When a primary Al recoil in Al2O3 (corundum structure, PKA coordinated by 6 O, 190-atom supercell at 0 K, recoil direction [1 -0.12 -0.88 -0.05], 38° from the direction to a bonded neighbor, impact parameter 0.8 Å with the Al atom 2.7 Å ahead, single trajectory, PKA energy 81 eV) is calculated with r2SCAN molecular dynamics, the PKA displacement at t = 36.03 fs is 2.80 Å, the PKA displacement at t = 53.93 fs is 2.80 Å, the PKA displacement at t = 81.34 fs is 2.51 Å, the PKA displacement at t = 121.72 fs is 2.10 Å, the PKA displacement at t = 180.77 fs is 1.15 Å and the PKA displacement at t = 271.66 fs is 0.15 Å.

We ran r2SCAN molecular dynamics on a primary N recoil in AlN (space group P63mc, No. 186) (wurtzite lattice, 4 Al nearest neighbours, simulation cell of 192 atoms at 0 K, initial velocity at roughly 3° to [000-1] and 3° to the direction towards a bonded neighbour, along a line passing 0.1 Å from the Al atom 1.9 Å in front, a single 117 eV recoil event) and found that its PKA displacement at t = 2.25 fs is 0.87 Å, its PKA displacement at t = 3.47 fs is 1.21 Å, its PKA displacement at t = 5.23 fs is 1.28 Å, its PKA displacement at t = 7.95 fs is 1.03 Å, its PKA displacement at t = 11.56 fs is 0.79 Å and its PKA displacement at t = 17.52 fs is 0.67 Å.